{"compound": "bare W(100)", "system": "one impact of a neutral 25 eV He atom, incident along the normal, on a line that passes 0.55 Å from W at the top and 1.49 Å from W 1.5 Å below the top, slab at 0 K, depths below the host's highest atom, negative above it", "method": "r²SCAN molecular dynamics", "remark": "one trajectory, not a mean", "distance of the incident particle from the nearest target atom 13.1 fs into the simulation [Å]": 1.93, "distance of the incident particle from the nearest target atom 17.1 fs into the simulation [Å]": 2.30, "distance of the incident particle from the nearest target atom 22.9 fs into the simulation [Å]": 2.61, "distance of the incident particle from the nearest target atom 28.7 fs into the simulation [Å]": 2.85, "distance of the incident particle from the nearest target atom 32.5 fs into the simulation [Å]": 3.62}
{"compound": "α-quartz SiO2(0001) with 9.7 geminal silanols per nm² after substituting Cl for 6.3 OH per nm²", "system": "one impact of a neutral 50 eV Ar atom, normal impact, aimed 0.1 Å from the top Si atom, perpendicular distances of the path 1.97 Å to Cl 2.7 Å above the top and 1.32 Å to H 1.7 Å above the top, slab temperature 0 K, depth zero at the host's highest atom, positive into the slab, negative above", "method": "r²SCAN molecular dynamics", "remark": "one trajectory, not a mean", "distance of the incident particle from the nearest target atom 26.5 fs into the simulation [Å]": 2.13, "distance of the incident particle from the nearest target atom 30.9 fs into the simulation [Å]": 2.04, "distance of the incident particle from the nearest target atom 39.8 fs into the simulation [Å]": 1.62, "distance of the incident particle from the nearest target atom 87.7 fs into the simulation [Å]": 3.14, "distance of the incident particle from the nearest target atom 209 fs into the simulation [Å]": 3.13, "distance of the incident particle from the nearest target atom 331 fs into the simulation [Å]": 3.85}
{"compound": "free monolayer of h-BN", "system": "one impact of a neutral 25 eV H atom, incident along the normal, aimed at a point 0.1 Å from the highest B atom, on a line that passes 0.10 Å from B at the top and 1.38 Å from N at the top, slab at 0 K, depths below the host's highest atom, negative above it", "method": "r²SCAN molecular dynamics", "remark": "one trajectory, not a mean", "distance of the incident particle from the nearest target atom 0.1 fs into the simulation [Å]": 2.81, "distance of the incident particle from the nearest target atom 1 fs into the simulation [Å]": 2.18, "distance of the incident particle from the nearest target atom 2 fs into the simulation [Å]": 1.55, "distance of the incident particle from the nearest target atom 2.9 fs into the simulation [Å]": 0.93, "distance of the incident particle from the nearest target atom 3.8 fs into the simulation [Å]": 0.54, "distance of the incident particle from the nearest target atom 4.6 fs into the simulation [Å]": 0.85}
{"compound": "bare anatase TiO2(101)", "system": "one impact of a neutral 25 eV Ar atom, normal incidence (θ = 0°), target point 0.1 Å from the highest Ti atom, passing 1.58 Å from O at top level and 0.10 Å from Ti 0.9 Å beneath the top, slab held at 0 K, depth below the uppermost host atom (negative values above it)", "method": "r²SCAN molecular dynamics", "remark": "one trajectory, not a mean", "distance of the incident particle from the nearest target atom 45.8 fs into the simulation [Å]": 2.47, "distance of the incident particle from the nearest target atom 62.7 fs into the simulation [Å]": 3.10, "distance of the incident particle from the nearest target atom 79.3 fs into the simulation [Å]": 3.39, "distance of the incident particle from the nearest target atom 96 fs into the simulation [Å]": 3.44, "distance of the incident particle from the nearest target atom 114.4 fs into the simulation [Å]": 3.62}
{"compound": "fluorinated monoclinic HfO2(-111) at a coverage of 18.3 F nm⁻²", "system": "one impact of a neutral 50 eV Ne atom, projectile launched perpendicular to the surface, aimed to miss fluorine at height 1.0 Å by 1.14 Å and hafnium at depth 0.5 Å by 1.30 Å, 0 K substrate, negative depths lie above the highest host atom", "method": "r²SCAN molecular dynamics", "remark": "one trajectory, not a mean", "distance of the incident particle from the nearest target atom 435 fs into the simulation [Å]": 2.17}
{"compound": "bare TiN(100)", "system": "one impact of a neutral 50 eV Ar atom, incident at 75° from the normal, on a line that passes 1.63 Å from N at the top and 1.45 Å from Ti 0.2 Å below the top, slab at 0 K, depths below the host's highest atom, negative above it", "method": "r²SCAN molecular dynamics", "remark": "one trajectory, not a mean", "distance of the incident particle from the nearest target atom 26 fs into the simulation [Å]": 3.39, "distance of the incident particle from the nearest target atom 30.2 fs into the simulation [Å]": 3.18, "distance of the incident particle from the nearest target atom 59.7 fs into the simulation [Å]": 1.98, "distance of the incident particle from the nearest target atom 60.5 fs into the simulation [Å]": 1.98, "distance of the incident particle from the nearest target atom 86.1 fs into the simulation [Å]": 2.42, "distance of the incident particle from the nearest target atom 121.4 fs into the simulation [Å]": 3.32}
{"compound": "bare (0001) surface of β-Si3N4 in a reconstructed form", "system": "one impact of a neutral 5 eV H atom, target at 0 K, bombarded at normal incidence, line of incidence 1.78 Å from N (0.8 Å below the surface) and 0.46 Å from Si (1.9 Å below), depth zero at the highest host atom, negative on the vacuum side", "method": "r²SCAN molecular dynamics", "remark": "one trajectory, not a mean", "distance of the incident particle from the nearest target atom 12.6 fs into the simulation [Å]": 1.81, "distance of the incident particle from the nearest target atom 14.8 fs into the simulation [Å]": 2.17, "distance of the incident particle from the nearest target atom 16.9 fs into the simulation [Å]": 1.89, "distance of the incident particle from the nearest target atom 19 fs into the simulation [Å]": 1.82, "distance of the incident particle from the nearest target atom 23.3 fs into the simulation [Å]": 2.29, "distance of the incident particle from the nearest target atom 25.4 fs into the simulation [Å]": 2.73}
{"compound": "bare Si(100), with buckled dimers (p(2×2))", "system": "one impact of a neutral 25 eV Kr atom, incident along the normal, on a line that passes 1.79 Å from Si at the top and 0.84 Å from Si 1.4 Å below the top, slab at 0 K, depths below the host's highest atom, negative above it", "method": "r²SCAN molecular dynamics", "remark": "one trajectory, not a mean", "distance of the incident particle from the nearest target atom 1.3 fs into the simulation [Å]": 3.89, "distance of the incident particle from the nearest target atom 9.8 fs into the simulation [Å]": 3.33, "distance of the incident particle from the nearest target atom 18.5 fs into the simulation [Å]": 2.82, "distance of the incident particle from the nearest target atom 27.2 fs into the simulation [Å]": 2.42, "distance of the incident particle from the nearest target atom 36.3 fs into the simulation [Å]": 2.22, "distance of the incident particle from the nearest target atom 46.3 fs into the simulation [Å]": 2.07}
{"compound": "single MoS2 sheet", "system": "one impact of a neutral 25 eV Cl atom, target at 0 K, bombarded at normal incidence, line of incidence 1.44 and 1.89 Å from two S atoms in the top surface plane, depth zero at the highest host atom, negative on the vacuum side", "method": "r²SCAN molecular dynamics", "remark": "one trajectory, not a mean", "distance of the incident particle from the nearest target atom 29.9 fs into the simulation [Å]": 1.69, "distance of the incident particle from the nearest target atom 39.3 fs into the simulation [Å]": 2.05, "distance of the incident particle from the nearest target atom 182.4 fs into the simulation [Å]": 2.35, "distance of the incident particle from the nearest target atom 322 fs into the simulation [Å]": 2.38, "distance of the incident particle from the nearest target atom 489.9 fs into the simulation [Å]": 3.20, "distance of the incident particle from the nearest target atom 700.2 fs into the simulation [Å]": 1.96}
{"compound": "pristine amorphous Al2O3 surface", "system": "one impact of a neutral 50 eV Ar atom, along the normal, targeting a point 0.1 Å from the highest Al, on a line 0.10 Å from Al 0.5 Å below the top and 1.69 Å from O at the top, slab at 0 K, depths under the host's highest atom (negative = above)", "method": "r²SCAN molecular dynamics", "remark": "one trajectory, not a mean; a learned potential made the glass", "distance of the incident particle from the nearest target atom 0.8 fs into the simulation [Å]": 3.77, "distance of the incident particle from the nearest target atom 5 fs into the simulation [Å]": 3.20, "distance of the incident particle from the nearest target atom 9.2 fs into the simulation [Å]": 2.56, "distance of the incident particle from the nearest target atom 13.4 fs into the simulation [Å]": 1.92, "distance of the incident particle from the nearest target atom 18.6 fs into the simulation [Å]": 1.33, "distance of the incident particle from the nearest target atom 19.5 fs into the simulation [Å]": 1.33}